DFT-PBEsol gives MgAg<sub>2</sub>SnTe<sub>4</sub> (I-4) (remark: without LO-TO splitting) a highest phonon wavenumber at q = 0 (without LO–TO splitting) of 245 cm⁻¹. DFT-PBEsol gives AlBNP (Pmc2<sub>1</sub>) (under biaxial strain of +1.5% in the (100) plane) (remark: without LO-TO splitting) a highest phonon wavenumber at q = 0 (without LO–TO splitting) of 861 cm⁻¹.